| Crystal | Case | Method | Remark | Largest cell-angle deviation Δθ_max from 90° [degrees] |
|---|---|---|---|---|
| Nd-substituted anatase TiO₂ with 2 Nd on the Ti sublattice and 1 vacancy on the O sublattice per 16 f.u. | minimum-energy configuration among those examined, symmetry P1, at zero applied stress, ideal anatase axes ordered a ≤ b | DFT-PBEsol | not checked against measurements; the anatase cell is partly reconstructed; functionals give different space groups | 1.7 |